Simulation summary

[r²SCAN] barium strontium zinc oxide (BaSrZn₃O₅) in Amm2: lowest ω_opt(Γ) (< 0 if imaginary) = -171.2 cm^-1
[revTPSS] AlSnS2 in I4/mcm: DOS within ~0.4 eV of EF = 0.303 states/eV per atom
[r²SCAN] InGaAl₂SbAs₃ in Cm: DOS within ~0.4 eV of EF = 0.395 states/eV per atom, Voigt–Reuss–Hill shear modulus = 32.70 GPa, VRH Young's modulus = 85.09 GPa, maximum zone-centre vibrational frequency of the computational cell = 268.7 cm^-1, polycrystalline Poisson's ratio ν (Hill average) = 0.301, polycrystalline longitudinal elastic wave velocity vl = 4.449 km/s
[HSE] potassium sodium indium iodide (K₂NaInI₄) in P2/m, +1.5% uniaxial strain along [010], other dimensions held: calculated energy band gap = 3.50 eV
[r2SCAN-L] VMo2AlC2 in P63/mmc (remark: doubtful: it includes the strain energy of another functional's geometry): ΔHf = -0.34 eV per atom
[HSE] LaCaSi4 in P6/mmm: calculated energy band gap = 0.00 eV
[PET-OMat-S (machine-learned potential)] Nb₈Au intermetallic in I4/mmm: lowest ω_opt(Γ) (< 0 if imaginary) = 94.73 cm^-1
[r2SCAN+SOC] nickel monosilicide in Pmmn: DOS within ~0.2 eV of EF = 0.213 states/eV per atom, average vF = 4.619 10⁵ m/s
[r²SCAN] Ga₃PSb₂ in I4̄m2, at 0.5 GPa (remark: without LO-TO splitting): highest optical phonon frequency at Γ = 326 cm^-1
[HSE] LiPd2Sn in Fm-3m, on the lattice of ZrPd2Sn (remark: without LO-TO splitting): highest optical phonon frequency at Γ = 279 cm^-1
[GGA-PBEsol] barium calcium gallium oxide (BaCaGa₄O₈) in Imm2, at 15 GPa: lowest ω_opt(Γ) (< 0 if imaginary) = 103.6 cm^-1, mean clamped-ion dielectric constant = 3.727, direction-averaged n(0) = 1.930
[r2SCAN+rVV10] In₄GaPAs₄ in Imm2: V/N = 26.4 Å3/atom
[rMS-RPBEl] Sc₂NiPd intermetallic in P4/mmm: ΔHf = -0.70 eV per atom
[GGA-PBEsol] cesium strontium aluminum iodide (CsSrAlI₆) in P312: calculated energy band gap = 2.46 eV
[HSE] In₅NP₃As in Imm2, -3% uniaxial strain along [100]: calculated minimum vertical band gap = 0.312 eV
[HSE] indium gallium phosphide (InGaP₂) in P3m1, at 1.5 GPa: calculated energy band gap = 1.55 eV; vs measured: InGaP2 (phase not stated): band gap 1.83 eV (p-type)